Simulation summary

With HSE, we obtain for LuPt2B (space group P6222) (r2SCAN structure) a product ρλ of resistivity and mean free path (constant mean free path, along a) of 66.4 ×10⁻¹⁶ Ω m², a product ρλ of resistivity and mean free path (constant mean free path, along c) of 57.2 ×10⁻¹⁶ Ω m² and a product ρλ of resistivity and mean free path (constant mean free path, from the conductivity's mean over directions) of 63.0 ×10⁻¹⁶ Ω m².
With ωB97M(2)//PBE0-D3(BJ), we obtain for the gas-phase reaction W2O2Cl8 → 2 WOCl4 (remark: not checked against measurements) a dissociation enthalpy at 298 K of 53.2 kJ/mol.
With r²SCAN-D4//ωB97X-D3(BJ), we obtain for gaseous SiFClI2 (name: chlorofluorodiiodosilane) (remark: not checked against measurements) a vertical electron affinity of 0.25 eV, an adiabatic electron affinity of 1.62 eV and an anion vertical detachment energy of 2.78 eV.
Calculations on gaseous Si(OMe)3(Me-amd) (Me-amd: N,N'-dimethylacetamidinato) with PBE0-D3(BJ) yield a shortest Si-O distance (centre to ligand) of 1.621 Å, a longest Si-O distance (centre to ligand) of 1.638 Å, a shortest Si-N distance (centre to ligand) of 1.750 Å, a longest Si-N distance (centre to ligand) of 2.677 Å, an intrinsic atomic orbital charge on the central Si of 1.74 e and a Bader charge on the central Si of 3.24 e.
With HISS, we obtain for an O vacancy near the interface of Al2O3 on Al0.25Ga0.75N(0001) (1.1 Å into the amorphous Al2O3 from interface 2, the N face, (000-1), of Al0.25Ga0.75N against Al2O3, total charge +1, reaction: H in the O vacancy → the vacancy + H on a nearby anion) (remark: one path at one site in one model; not checked against measurements) a forward barrier of 2.41 eV.
With LAK on r²SCAN geometries, we obtain for an O atom (neighbours Zn at 1.94 Å (which has 3 O), Zn at 1.97 Å (4 O), Zn at 1.99 Å (4 O), Zn at 2.00 Å (4 O); 3.18 Å from the defect) at an O vacancy (charge 0; the missing O was bonded to 1 In, 1 Ga and 2 Zn; nearest metals Ga at 1.8 Å, Zn at 1.9 Å, Zn at 2.4 Å, In at 2.5 Å and In at 3.4 Å) in a-In–Ga–Zn–O with cation ratio In:Ga:Zn = 3:1:2 (remark: such values missed their lab check; a learned potential made the glass) a quadrupole coupling C_Q of ¹⁷O of -1.23 MHz and a field-gradient asymmetry η of 0.56.
Calculations on the gas-phase reaction Mo(iPr-amd)3 → Mo(iPr-amd)2 + iPr-amd (iPr-amd: N,N'-diisopropylacetamidinato) with ωB97M(2)//PBE0-D3(BJ) (remark: not checked against measurements) yield a bond dissociation enthalpy at 298 K of 394.6 kJ/mol.
With r²SCAN+rVV10, we obtain for the reaction Ru(tmm)(CO)3 → Ru(tmm)(CO)2* + CO (Ru(tmm)(CO)3 = tricarbonyl(trimethylenemethane)ruthenium) at a full inhibitor layer of (dimethylamino)trimethylsilane (bound by SiMe3(NMe2) + H* → SiC3H9* + C2H7N; 2.0 per nm²) on β-Si3N4(0001) with 6.0 OH and 6.0 NH per nm² (1.50 nm² cell) (remark: not checked against measurements; a higher saddle may lie on the way; an unconfirmed saddle; the slab has a lower form) a transition-state energy (relative to the separated reactants) of 2.49 eV, an activation barrier (from the adsorbed state) of 2.93 eV and a shift of the transition-state energy by the inhibitor (inhibited less uninhibited surface, each at its best site) of 1.35 eV.
With one-shot HSE06 on r²SCAN+rVV10 orbitals and geometries, we obtain for a free-standing (112) slab of tetragonal (P42/nmc) HfO2 with 8 cation layers (Miller indices referred to a 3.6 × 3.6 × 5.2 Å cell, 3 HF adsorbed per 36 Å² surface cell on each side) (remark: not checked against measurements) an energy of the crystal that it was cut from relative to the bulk monoclinic (P21/c) phase of 155.5 meV per cation.
With r²SCAN with a full core hole, we obtain for an O atom (neighbours Zn at 2.00 Å (which has 3 O), In at 2.06 Å (5 O), In at 2.11 Å (5 O); 2.92 Å from the defect) at an O vacancy (charge 0; the missing O was bonded to 3 In and 1 Zn; nearest metals Zn at 1.8 Å, In at 1.9 Å, In at 2.1 Å, In at 2.2 Å and In at 3.6 Å) in a-In–Ga–Zn–O with cation ratio In:Ga:Zn = 2:1:1 (broadening = 1 eV, energy calibrated to expt. ZnO peak) (remark: such values missed their lab check; a learned potential made the glass; includes a lasting rearrangement of the glass) an onset of the O K-edge absorption (where the cross-section reaches 0.25 Mb) of 530.88 eV, a centroid of the O K-edge absorption (over 528 to 548 eV) of 538.58 eV, a peak energy of the O K-edge absorption (1st of 5 peaks) of 532.8 eV, a peak energy of the O K-edge absorption (2nd of 5 peaks) of 535.3 eV, a peak energy of the O K-edge absorption (3rd of 5 peaks) of 537.9 eV and a peak energy of the O K-edge absorption (4th of 5 peaks) of 541.7 eV.
With r²SCAN+rVV10, we obtain for the reaction Hf-O + H2O → Hf-OH + H-O of one molecule with one Hf-O bond in vitreous HfSiO4 (representative scissile bond of 2.07 Å, attacked Hf center 6-fold coordinated by O, departing O 3-fold by Hf, angled 98° and 138° from that bond) (remark: not checked against measurements; a learned potential made the glass; other bonds change too; the search is unsure in glasses with a metal) an energy of the molecule beside the bond before it reacts (relative to the free gas and the empty glass) of -1.27 eV.
Calculations on the As_{i} defect in LiNbO3-type lithium metatantalate with r²SCAN with HSE06 band edges (remark: a lower state may be missing; an unsure finite-size correction; such peaks were too low in GaN) yield an emission peak if radiative (hole capture at charge +4) of 1.42 eV.
Calculations on a 5-layer stack of WS2 in AbA BcB CaC AcA BaB stacking (sites lettered from the bottom, anions in capitals) with HSE06 on r²SCAN+rVV10 geometries (remark: not checked against measurements) yield a valence band maximum relative to the vacuum above (at Γ) of -5.496 eV, a share of the valence band maximum on layer 1 from the bottom of 3 %, a share of the valence band maximum on layer 2 from the bottom of 21 %, a share of the valence band maximum on layer 3 from the bottom of 40 %, a share of the valence band maximum on layer 4 from the bottom of 30 % and a share of the valence band maximum on layer 5 from the bottom of 6 %.
With HSE06-D3//r²SCAN+rVV10, we obtain for Sn(NMe2)4 adsorbed on bare Ge(100), with buckled dimers (p(2×2)) (molecularly adsorbed at 0.78 per nm²) (remark: the same calculation in r2SCAN+rVV10 missed its lab check; at best metastable, as a reacted form is lower in r2SCAN+rVV10) an adsorption energy (negative if bound) of -2.54 eV.
Calculations on MoCl5 adsorbed on the clean Si-Co-Si-terminated CoSi2(111) surface (molecularly adsorbed at 0.91 per nm²) with vdW-DF2 (remark: at best metastable, as a reacted form is lower in r2SCAN+rVV10) yield a shortest bond from adsorbate Mo to surface Si of 2.55 Å.
Calculations on the gas-phase reaction PbI2 → PbI + I with ωB97M-V//PBE0-D3(BJ) (remark: spin-orbit coupling is treated only roughly) yield a bond dissociation enthalpy at 298 K of 200.6 kJ/mol, a Gibbs energy of reaction at 298 K and 1 bar of 167 kJ/mol, a Gibbs energy of reaction at 500 K and 1 bar of 143 kJ/mol and a Gibbs energy of reaction at 700 K and 1 bar of 119 kJ/mol.
Calculations on the gas-phase dissociation SiMe2(NC4H8)⁺ → SiMe2⁺ + NC4H8 (ligand: pyrrolidino) with ωB97M-V//ωB97X-D3(BJ) (remark: not checked against measurements) yield a dissociation energy at 0 K of 5.32 eV.
With transition-state theory with Eckart tunneling on r²SCAN-D4//ωB97X-D3(BJ), we obtain for the gas-phase reaction NH3 + cyclo[OSiH2OSiH2] → NH2SiH2OSiH2OH (second reactant: a molecular model of a siloxane ring of two Si; surface modeled: silica) (remark: not checked against measurements) a log10 of the rate constant in cm³ molecule⁻¹ s⁻¹ (100 °C, high-pressure limit) of -17.7, a log10 of the rate constant in cm³ molecule⁻¹ s⁻¹ (200 °C, high-pressure limit) of -16.7, a log10 of the rate constant in cm³ molecule⁻¹ s⁻¹ (300 °C, high-pressure limit) of -16.0 and a log10 of the rate constant in cm³ molecule⁻¹ s⁻¹ (400 °C, high-pressure limit) of -15.5.
Calculations on the reaction O(surface) + 2 HF(g) → 2 F(surface) + H2O(g) on initially clean monoclinic ZrO2(-111) with 6.8 × 10¹⁴ O atoms per cm² replaced, each by 2 F atoms (cell area 1.33 nm²) with RPBE//r²SCAN+rVV10 (remark: not checked against measurements) yield a mean reaction energy (from zero up to this coverage) of -1.32 eV and a mean reaction energy (from 5.3 per nm² up to this coverage) of -0.79 eV.
With rev-vdW-DF2//r²SCAN+rVV10, we obtain for atomic H adsorbed on α-quartz SiO2(10-10) with 7.6 vicinal silanols per nm² (areal density of adsorbates: 0.76 nm⁻²) (remark: the same calculation in r2SCAN+rVV10 missed its lab check) an adsorption energy (negative if bound) of -0.07 eV and an adsorption energy (against half a free H2 molecule) of 2.36 eV.
Calculations on Ni2ZrAl (space group Fm-3m) (r2SCAN structure) with r²SCAN (remark: the lattice has imaginary phonons at 295 K in one or more functionals) yield a ballistic conductance per area (across the (001) plane) of 0.701 ×10¹⁵ S/m², a ballistic conductance per area (across the (110) plane) of 0.783 ×10¹⁵ S/m² and a ballistic conductance per area (across the (111) plane) of 0.849 ×10¹⁵ S/m².
With r²SCAN, we obtain for a Sr_{Hf}-N_{O} pair in ordered Hf0.5Zr0.5O2 (space group No. 7) (polar orthorhombic phase, Hf and Zr in alternate (001) planes, charge 0, at a 3-fold site of O, C1 symmetry, local vibrational mode: the only one, mainly a stretch of O-N) a share of the mode's kinetic energy (on the defect's N) of 0.53 and a share of the mode's kinetic energy (on an O 1.39 Å from the defect's N) of 0.46.
With rev-vdW-DF2//r²SCAN+rVV10, we obtain for the removal of one surface atom as AlI3(g) on clean NiAl(110) surface after uptake of 4.3 I atoms/nm² (cell area 0.92 nm²) (remark: not checked against measurements; an upper bound) a removal energy (at the easiest site found, with any ligands taken from the surface) of 4.48 eV.
Calculations on the removal of one surface atom as NH3(g) on initially clean AlN(10-10) with 9.7 adsorbed HF molecules per nm² (cell area 0.93 nm²) with RPBE//r²SCAN+rVV10 (remark: not checked against measurements; a rebuilt layer, which a real surface needn't reach; an upper bound) yield a removal energy (at the easiest site found, with any ligands taken from the surface) of 0.95 eV.
Calculations on the Σ = 3 (22-1)/(001)[1-10] asymmetrical tilt boundary in CsCl-type IrAl with GGA-PBEsol (remark: not checked against measurements) yield a work of separation of 4.08 J/m².
With harmonic transition-state theory on optB88-vdW//rev-vdW-DF2, we obtain for the reaction Rh(CH2CHCH2)3* + O* → Rh(CH2CHCH2)2(CH2CHCH)* + OH* on Rh(211) (remark: the same calculation in rev-vdW-DF2 missed its lab check on barriers) a log10 of the forward rate constant in s⁻¹ (200 °C, per site at unit coverages) of -0.6, a log10 of the forward rate constant in s⁻¹ (300 °C, per site at unit coverages) of 1.7, a log10 of the forward rate constant in s⁻¹ (400 °C, per site at unit coverages) of 3.3 and a log10 of the backward rate constant in s⁻¹ (300 °C, per site at unit coverages) of -3.4.
With rev-vdW-DF2, we obtain for the surface reaction CH3N(CH3)CHC(CH2)O(ads) + O(ads) → CH3N(CH2)CHC(CH2)O(ads) + OH(ads) on Cu(111) (remark: this method missed its lab check) an activation barrier from the separately adsorbed reactants of 0.53 eV.
With CCSD(T)//PBE0-D3(BJ), we obtain for the gas-phase reaction BMe2(NHEt) → BMe2(NH2) + C2H4 (remark: not checked against measurements) a reaction enthalpy at 298 K of 66.6 kJ/mol.
With LDA, we obtain for a 3-layer stack of H-MoTe2 in AbA CaC AbA stacking (sites lettered from the bottom, anions in capitals) (remark: not checked against measurements) a valence band maximum relative to the vacuum above of -5.060 eV and a conduction band minimum relative to the vacuum above of -4.198 eV.
With scalar-relativistic MP2, we obtain for an isolated pair of neutral V and Zr atoms (lowest electronic state found, relative to the separate atoms) (remark: not checked against measurements) an interaction energy (0.9 Å apart) of 175.6 eV, an interaction energy (1 Å apart) of 105.0 eV, an interaction energy (1.1 Å apart) of 61.59 eV and an interaction energy (2 Å apart) of -1.333 eV.
Calculations on layered hexagonal Al0.67Sc0.33N alloyed with Ga (8.33% of the cation sublattice), flat layers imposed (epitaxially strained to the (0001) plane of the wurtzite phase at +3% biaxial strain, single Al28Sc16Ga4N48 SQS) with r²SCAN+rVV10 yield an effective coordination number of N of 4.2 and a mean bond length of N of 1.982 Å.
Calculations on the bimolecular gas-phase insertion step SiH2 + Ti(CH3)Cl3 → Ti(SiH2Cl)(CH3)Cl2 with transition-state theory with Eckart tunneling on ωB97M-V//ωB97X-D3(BJ) (remark: this method missed its lab check on rates; in ωB97M-V at 300 °C it's limited by collisions, so only an upper bound; overstated, as the saddle lies below the reactants; may be far slower at low pressure) yield a log10 of the reaction probability per collision (100 °C, high-pressure limit) of 0.0, a log10 of the reaction probability per collision (200 °C, high-pressure limit) of 0.0, a log10 of the reaction probability per collision (300 °C, high-pressure limit) of 0.0 and a log10 of the reaction probability per collision (400 °C, high-pressure limit) of 0.0.